Simulation summary

[PBEsol] Si: silicon with 1 C and 1 Si added, in charge state +2, structure a906b6: energy difference ΔE with respect to the starting configuration = -0.37 eV
[r²SCAN] HfO2: monoclinic HfO2 with 1 N and 1 O added, in charge state −1, structure 3fd321: energy difference ΔE with respect to the starting configuration = -2.50 eV
[PBEsol] GaN: the GaN(10−10) surface with 2 N and 4 H added, structure 0ce133: energy difference ΔE with respect to the starting configuration = 0.51 eV
[r²SCAN] ZrO2: monoclinic ZrO2 with 1 C and 2 Si added, and 2 Zr removed, structure 0b00db: energy difference ΔE with respect to the starting configuration = -1.26 eV
[r²SCAN] Al2O3: α-Al2O3 with 1 Mg and 2 H added, and 1 Al removed, in charge state +1, structure ad2bae: energy difference ΔE with respect to the starting configuration = -0.31 eV
[PBEsol] SiC: 4H-SiC with 2 C, 1 F and 1 N added, in charge state +1, structure ced241: energy difference ΔE with respect to the starting configuration = 1.08 eV
[PBEsol] Ge: germanium with 2 O and 1 Si added, structure 3b9005: energy difference ΔE with respect to the starting configuration = -1.92 eV
[PBEsol] TiN: the TiN(001) surface with 1 Cl, 1 O and 1 H added, and 1 Ti removed, structure 17b119: energy difference ΔE with respect to the starting configuration = 0.38 eV
[PBEsol] single-layer MoS₂ after addition of 1 C and 1 H and removal of 3 S (structure 858823): energy difference ΔE with respect to the starting configuration = 0.09 eV